gas-phase ion-pair formation e⁻ + Ru(allyl)Cl(CO) → RuCl(CO)⁻ + allyl⁺ + e⁻ by r2SCAN-D4//ωB97X-D3(BJ) (remark: not checked against measurements) → reaction threshold energy from thermochemistry at 0 K 9.06 eV
gas-phase ion-pair process e⁻ + GeH(NH2)3 → GeH(NH2)2⁺ + NH2⁻ + e⁻ by CCSD(T)//ωB97X-D3(BJ) (remark: not checked against measurements) → reaction threshold energy from thermochemistry at 0 K 9.30 eV
dissociative (e,2e) reaction of gas-phase HfCl(NH2)2 leading to neutral Hf(NH2)2 and the Cl⁺ ion by CCSD(T)//ωB97X-D3(BJ) (remark: not checked against measurements; the spin-orbit correction may lower a closed shell slightly too much) → reaction threshold energy from thermochemistry at 0 K 17.96 eV
reaction Zr(OH)(g) + e⁻ → Zr⁺(g) + OH⁻(g) + e⁻ by ωB97M-V//ωB97X-D3(BJ) (remark: not checked against measurements; an atom's spin-orbit lowering may be too small) → reaction threshold energy from thermochemistry at 0 K 10.04 eV
e + Fe(C4H6)(CO)3 → CO + Fe(C4H6)(CO)2+ + 2e (dissociative ionization, gas phase), ligand: butadiene by r2SCAN-D4//ωB97X-D3(BJ) (remark: not checked against measurements; the double hybrid and the other functionals disagree; a ground state's spin is unsure) → reaction threshold energy from thermochemistry at 0 K 9.18 eV
gas-phase dissociative electron attachment e⁻ + Ru(MeCp)H → RuH⁻ + MeCp by ωB97M-V//ωB97X-D3(BJ) (remark: not checked against measurements; spin-contaminated) → reaction threshold energy from thermochemistry at 0 K 3.06 eV
gas-phase dissociative ionization e⁻ + WF6(NHMe2) → WF6⁺ + HNMe2 + 2 e⁻ by ωB97M-V//ωB97X-D3(BJ) (remark: not checked against measurements) → reaction threshold energy from thermochemistry at 0 K 14.47 eV
gas-phase dissociative ionization e⁻ + CF3CH=CHF → CF3 + CHF=CH⁺ (rearranged) + 2 e⁻, parent molecule: (E)-1,3,3,3-tetrafluoropropene by B2GP-PLYP-D3(BJ)//ωB97X-D3(BJ) (remark: this method's mean absolute error is over its lab check's limit) → reaction threshold energy from thermochemistry at 0 K 13.35 eV
gas-phase dissociative electron attachment e⁻ + GeMe3I → GeMe3 + I⁻ by B2GP-PLYP-D3(BJ)//ωB97X-D3(BJ) (remark: not checked against measurements) → reaction threshold energy from thermochemistry at 0 K 0.31 eV
gas-phase dissociative ionization e⁻ + GeMeCl2 → GeMeCl⁺ + Cl + 2 e⁻ by ωB97M-V//ωB97X-D3(BJ) (remark: not checked against measurements) → reaction threshold energy from thermochemistry at 0 K 11.35 eV
gas-phase ion-pair formation e⁻ + Rh(OMe)3 → Rh(OMe)2⁻ (rearranged) + OCH3⁺ (rearranged) + e⁻ by CCSD(T)//ωB97X-D3(BJ) (remark: not checked against measurements) → reaction threshold energy from thermochemistry at 0 K 7.80 eV
gas-phase ion-pair process e⁻ + SnF(NH2)2 → SnF(NH2)⁺ + NH2⁻ + e⁻ by CCSD(T)//ωB97X-D3(BJ) (remark: not checked against measurements) → reaction threshold energy from thermochemistry at 0 K 9.50 eV
electron-impact ion-pair formation from gas-phase SbOBr3 giving SbBr3⁺ and O⁻ by CCSD(T)//ωB97X-D3(BJ) (remark: not checked against measurements) → reaction threshold energy from thermochemistry at 0 K 10.84 eV
the gas-phase dissociative ionization e⁻ + Ge(NH2)2 → Ge(NH2)⁺ + NH2 + 2 e⁻ by r2SCAN-D4//ωB97X-D3(BJ) (remark: not checked against measurements) → reaction threshold energy from thermochemistry at 0 K 10.42 eV
the gas-phase ion-pair formation e⁻ + WCl5(OH2) → WCl5⁻ + H2O⁺ + e⁻ by ωB97M-V//ωB97X-D3(BJ) (remark: not checked against measurements) → reaction threshold energy from thermochemistry at 0 K 9.54 eV
gas-phase dissociative ionization e⁻ + MgCp(SH) → MgCp⁺ + SH + 2 e⁻ by PBE0-D3(BJ)//ωB97X-D3(BJ) (remark: not checked against measurements) → reaction threshold energy from thermochemistry at 0 K 10.16 eV
dissociative electron attachment to gas-phase NbF2Cl3 yielding NbFCl3⁻ + F by ωB97M-V//ωB97X-D3(BJ) (remark: not checked against measurements) → reaction threshold energy from thermochemistry at 0 K 2.23 eV
e + Mo(NH2)2 → NH2 + Mo(NH2)+ + 2e (dissociative ionization, gas phase) by ωB97M-V//ωB97X-D3(BJ) (remark: not checked against measurements) → reaction threshold energy from thermochemistry at 0 K 10.34 eV
gas-phase dissociative ionization e⁻ + SeH(tBu) → Se(tBu) + H⁺ + 2 e⁻ by B2GP-PLYP-D3(BJ)//ωB97X-D3(BJ) (remark: not checked against measurements) → reaction threshold energy from thermochemistry at 0 K 16.71 eV
the gas-phase dissociative ionization e⁻ + ZrOI → ZrO + I⁺ + 2 e⁻ by CCSD(T)//ωB97X-D3(BJ) (remark: not checked against measurements; some of this molecule's thresholds have a large triples correction; includes a large, rough spin-orbit shift; a ground state's spin is unsure) → reaction threshold energy from thermochemistry at 0 K 13.52 eV
the gas-phase ion-pair formation e⁻ + PtO → Pt⁺ + O⁻ + e⁻ by r2SCAN-D4//ωB97X-D3(BJ) (remark: not checked against measurements; includes a large, rough spin-orbit shift) → reaction threshold energy from thermochemistry at 0 K 12.32 eV
the gas-phase dissociative ionization e⁻ + IrO2(OH) → IrO(OH) + O⁺ + 2 e⁻ by PBE0-D3(BJ)//ωB97X-D3(BJ) (remark: not checked against measurements) → reaction threshold energy from thermochemistry at 0 K 18.33 eV
the gas-phase dissociative ionization e⁻ + RhF(CO)2 → RhF(CO) + CO⁺ + 2 e⁻ by PBE0-D3(BJ)//ωB97X-D3(BJ) (remark: not checked against measurements; a ground state's spin is unsure) → reaction threshold energy from thermochemistry at 0 K 15.90 eV
gas-phase ion-pair formation e⁻ + TiF4(thf) → TiF4⁻ + THF⁺ + e⁻, thf: tetrahydrofuran by ωB97M-V//ωB97X-D3(BJ) (remark: not checked against measurements) → reaction threshold energy from thermochemistry at 0 K 8.20 eV